First-principles data

1. HfZr₂S₆ in C2/m, #12: PBE+D3(BJ) average spacing between adjacent layers 5.720 Å
2. Hg₄ZnSe₅(112̄0) slab in R3m, #160, 6.4 Å thick film: r²SCAN+D3(BJ) calculated minimum direct band gap 1.145 eV
3. Pa₃Sb₄ in I4̄3d, #220: LAK DOS near EF (about ±0.4 eV) 2.233 states/eV per atom
4. Ta₂BP in R3̄m, #166: SevenNet-0 (machine-learned potential) ΔEf -0.89 eV per atom
5. AgCuO in Cmme, #67, neutral Cu on the Ag site, relative to the pure elements, supercell of 24 atoms: PBEsol+D3 (remark: doubtful: it includes the strain energy of another functional's geometry) ΔEf 0.40 eV
6. NiCuAl₂ in P4/mmm, #123: PBE DOS near EF (about ±0.2 eV) 0.228 states/eV per atom, average band velocity magnitude at EF 9.206 10⁵ m/s
7. V₂AlC MAX phase(101̄0) slab in P6₃/mmc, #194, 10.1 Å thick film: PBE average nearest-neighbour interatomic distance 2.173 Å, film thickness (nucleus to nucleus) 9.121 Å, minimum nearest-neighbour distance 1.958 Å
8. MoWPt₄NiSi₅ in Pm, #6: PBEsol mean atomic volume 14.5 Å³ per atom